RPBE predicts that Ag_6 adsorbed on F-for-N substituted TiN(111) (the next N layer fully replaced by F) (unreacted with the surface) (remark: the same calculation in r2SCAN+rVV10 missed its lab check; a larger cell may hold a lower, longer shape; an idealized termination) has an energy of the heaped or upright form less the flat-lying form of 0.28 eV. r2SCAN+rVV10 predicts that Ir_n (n = 4) on an α-cristobalite SiO$_2$(101) slab carrying 4.9 surface NH$_2$ groups/nm² (unreacted with the surface) (remark: this method missed its lab check; may include a change of the surface itself; rests on an intact structure that is metastable against reacting with the surface; the surface is metastable, as it has a lower form) has an energy of the heaped or upright form less the flat-lying form of 0.07 eV. r2SCAN+rVV10 gives the clean m-ZrO$_2$(-111) surface with an adsorbed Cu_5 cluster (unreacted with the surface) (remark: this method missed its lab check) an energy of the heaped or upright form less the flat-lying form of 0.58 eV. PBEsol gives a 4-atom Sn cluster on the bare, p(2×2)-reconstructed Si(100) surface with buckled dimers (unreacted with the surface) (remark: the same calculation in r2SCAN+rVV10 missed its lab check; the flat form isn't level) an energy of the heaped or upright form less the flat-lying form of 0.93 eV. PBEsol gives a 6-atom Sn cluster on hydroxylated α-Al$_2$O$_3$(0001), with 15.3 bridging OH per nm² (unreacted with the surface) (remark: the same calculation in r2SCAN+rVV10 missed its lab check; the flat form isn't level) an energy of the heaped or upright form less the flat-lying form of -1.08 eV. HSE06+D3(BJ)//r2SCAN+rVV10 predicts that a 4-atom palladium nucleus on the surface of monolayer MoS$_2$ (unreacted with the surface) (remark: the same calculation in r2SCAN+rVV10 missed its lab check) has an energy of the heaped or upright form less the flat-lying form of 0.29 eV. PBEsol predicts that 4-atom Pd cluster on clean W$_2$N(001) in the tetragonal β-Mo$_2$N structure type (unreacted with the surface) (remark: the same calculation in r2SCAN+rVV10 missed its lab check; the surface is metastable, as it has a lower form) has an energy of the heaped or upright form less the flat-lying form of 2.59 eV. PBEsol predicts that Bi4 cluster adsorbed on the bare (100) surface of distorted cubic TaN (unreacted with the surface) (remark: the same calculation in r2SCAN+rVV10 missed its lab check; a soft, vacancy-free slab, unlike the real crystal) has an energy of the heaped or upright form less the flat-lying form of 0.88 eV. RPBE predicts that Pt_5 on Ru(0001)-(2×2)-O (0.25 ML, hcp sites) (unreacted with the surface) (remark: the same calculation in r2SCAN+rVV10 missed its lab check; a larger cell may hold a lower, longer shape; rests on an intact structure that is metastable against reacting with the surface) has an energy of the heaped or upright form less the flat-lying form of 0.18 eV. RPBE gives Ti_6 cluster on the clean ZrN(100) surface (unreacted with the surface) (remark: the same calculation in r2SCAN+rVV10 missed its lab check; its magnetic state differs between methods) an energy of the heaped or upright form less the flat-lying form of 0.57 eV. PBEsol gives Al_3 cluster on the clean MgO(100) surface (unreacted with the surface) (remark: the same calculation in r2SCAN+rVV10 missed its lab check) an energy of the heaped or upright form less the flat-lying form of 0.01 eV. rev-vdW-DF2 predicts that an adsorbed manganese cluster of 2 atoms on graphene (unreacted with the surface) (remark: the same calculation in r2SCAN+rVV10 missed its lab check) has an energy of the heaped or upright form less the flat-lying form of -0.42 eV. RPBE gives 6-atom Al nucleus on an Ag(111) substrate (unreacted with the surface) (remark: the same calculation in r2SCAN+rVV10 missed its lab check) an energy of the heaped or upright form less the flat-lying form of 0.48 eV. PBEsol gives Pt_3/h-BN monolayer (unreacted with the surface) (remark: the same calculation in r2SCAN+rVV10 missed its lab check) an energy of the heaped or upright form less the flat-lying form of -1.71 eV. r2SCAN+rVV10 predicts that a 4-atom platinum nucleus on the surface of monolayer WSe$_2$ (unreacted with the surface) (remark: this method missed its lab check) has an energy of the heaped or upright form less the flat-lying form of -1.59 eV. HSE06+D3(BJ)//r2SCAN+rVV10 gives Au_6/ZnO(10-10) (wurtzite, bare surface) (unreacted with the surface) (remark: the same calculation in r2SCAN+rVV10 missed its lab check; a larger cell may hold a lower, longer shape) an energy of the heaped or upright form less the flat-lying form of -0.20 eV.